Computed values

r²SCAN predicts that hexagonal Ni5Si (P-62m) (uniaxial [11-20] strain of +1.5%) has a DOS near E_F (about ±0.2 eV) of 1.206 states/eV per atom, an elastic strain energy of 1.549 meV/atom and a σ (uniaxial, tension positive) of 3.228 GPa.
PBEsol predicts that orthorhombic TaNb2Cr4Mo (Pmmm) has a bulk modulus B_0 of 231 GPa.
PBEsol predicts that Ba4SiF4 (C2/m) has a formation energy per atom of -2.5 eV per atom.
MACE-MPA-0 (machine-learned potential) predicts that tetragonal CrPt9Au2 (P4/mmm) has a polycrystalline shear modulus in the Voigt-Reuss-Hill approximation of 60.24 GPa, a Hill-averaged Young's modulus of 165.5 GPa, a c11 of 273.5 GPa, a c12 of 193.4 GPa, a c13 of 188.3 GPa and a c33 of 279.0 GPa.
PET-OMAD-S (machine-learned potential) predicts that monoclinic Re2GaC (C2/m) has a polycrystalline shear modulus in the Voigt-Reuss-Hill approximation of 81.31 GPa, a Hill-averaged Young's modulus of 220.2 GPa, a total energy with respect to the P63/mmc structure of 23.69 meV/atom, a ν (Hill average) of 0.354, a longitudinal wave speed c_L in a polycrystal of 4.851 km/s and a polycrystalline shear wave velocity of 2.306 km/s.
r²SCAN predicts that monoclinic BaSr4O5 (C2/m) (remark: doubtful) has an electron effective mass of 0.52 m₀.
HSE06 gives Pb2Mg6Se4Te3S (Fmm2) (-3% biaxial strain in the (001) plane) a calculated bandgap energy of 1.9 eV.
HSE06+D3 predicts that triclinic C12H4P2Se2 (P-1) (at a pressure of 6 GPa) has a mean atomic volume of 11 A^3/atom.
rev-vdW-DF2 predicts that trigonal TiReS4 (P-3m1) (at a pressure of 2 GPa) has a mean atomic volume of 18 A^3/atom.
r²SCAN predicts that hexagonal La2S2HF (P-6m2) has a mean atomic volume of 19 A^3/atom.
r²SCAN gives tetragonal Ba4Zr3Se10 (I4/mmm) (with the lattice vectors of Ba4Zr3S10) an average nearest-neighbor distance ⟨d_NN⟩ of 2.701 angstrom and a mean first-shell distance ⟨R⟩ for the Se site of 2.542 angstrom.
PBEsol gives Pt5Cu (Cmmm) a DOS near E_F (about ±0.2 eV) of 1.030 states/eV per atom.
PET-OMat-S (machine-learned potential) predicts that tetragonal Ru4LiGaGe2 (P4/mmm) (remark: without LO-TO splitting) has a highest Γ-point phonon frequency of 438 cm-1.
AM05 gives AlGaN2 (P3m1) a mean atomic volume of 11 A^3/atom.
PET-OMat-S (machine-learned potential) predicts that rhombohedral Ag2Cu2Zn (R-3m) has a polycrystalline shear modulus in the Voigt-Reuss-Hill approximation of 26.52 GPa, a Hill-averaged Young's modulus of 73.38 GPa, a c11 of 154.1 GPa, a c12 of 84.18 GPa, a c13 of 75.85 GPa and a c33 of 166.4 GPa.
rev-vdW-DF2 gives trigonal Zr4S5Se2Te (P3m1) (at a pressure of 2 GPa) a calculated bandgap energy of 0.0 eV.
HSE06 gives rhombohedral Cd2CrAl3O8 (R-3m) (remark: doubtful: it includes the strain energy of another functional's geometry) a formation energy per atom of -2.4 eV per atom.
rigid-ion Morse (force field) gives BaCa5O6 (C2/m) (+3% biaxial strain in the (001) plane) a mean atomic volume of 15 A^3/atom.
r2SCAN+rVV10 gives a 2D sheet of TaSSe (remark: doubtful) an E_vac − E_F of 5.9 eV.
r²SCAN predicts that monoclinic Zr8Co6PdPt (P2/m) has a DOS near E_F (about ±0.4 eV) of 0.768 states/eV per atom, a spin polarization near the Fermi level of 18.98 %, a polycrystalline shear modulus in the Voigt-Reuss-Hill approximation of 52.00 GPa, a Hill-averaged Young's modulus of 138.8 GPa, a largest atomic spin magnetic moment of 1.613 μ_B and a ν (Hill average) of 0.334.
SevenNet-0 (machine-learned potential) gives monoclinic EuTaS4 (C2/c) a polycrystalline shear modulus in the Voigt-Reuss-Hill approximation of 14.50 GPa, a Hill-averaged Young's modulus of 38.93 GPa, a ν (Hill average) of 0.342, a longitudinal wave speed c_L in a polycrystal of 3.328 km/s, a polycrystalline shear wave velocity of 1.629 km/s and a Debye temperature derived from elastic moduli of 190.6 K.
HISS predicts that tetragonal Mg7CuO8 (P4/mmm) has a largest atomic spin magnetic moment of 0.812 μ_B.
PBEsol gives cubic Cs2RbCrF6 (Fm-3m) a bulk modulus B_0 of 38 GPa.
PBEsol gives VTiSi4 (F222) (-3% biaxial strain in the (001) plane) a mean atomic volume of 12 A^3/atom.
LDA (VWN) predicts that tetragonal Mn2FePtPd2 (P4mm) (uniaxial [110] strain of +3%) (remark: not the ground state) has a DOS near E_F (about ±0.2 eV) of 0.727 states/eV per atom, a spin polarization near the Fermi level of -60.87 % and a largest atomic spin magnetic moment of 3.901 μ_B.
PBE+U predicts that monoclinic V3WP4O20 (P2) has a magnetic moment per atom of 0.0 Bohr magnetons per atom.
vdW-DF-C09 predicts that hexagonal SnZnSSe (P63mc) has an electron effective mass of 0.73 m₀.
r2SCAN+D3(BJ) predicts that 2H-TaSe2 (P63/mmc) (-1.2% uniaxial strain along [1-100]) has a DOS near E_F (about ±0.2 eV) of 0.774 states/eV per atom, an elastic strain energy of 1.453 meV/atom and a σ (uniaxial, tension positive) of -1.770 GPa.
HSE06+D3 predicts that trigonal Ca2PbCl6 (P-31m) (ordered P-31m structure with 67% unlike-atom pairs) has a lattice parameter a of 7.258 angstrom, a unit-cell parameter c of 5.888 angstrom, a density of 3.091 g/cm3 and an average nearest-neighbor distance ⟨d_NN⟩ of 2.773 angstrom.
HSE06 gives Sr3Pd7Cu2 (R-3m) (at 2.5 GPa) a calculated bandgap energy of 0.0 eV.
PBEsol predicts that orthorhombic FeCoMn (Pnma) (uniaxially strained by +2% along [010], zero transverse strain) has a DOS near E_F (about ±0.4 eV) of 1.289 states/eV per atom, an elastic strain energy of 7.619 meV/atom and a σ (uniaxial, tension positive) of 11.74 GPa.
r²SCAN gives orthorhombic SrNiGa2 (Cmcm) a mean atomic volume of 20 A^3/atom.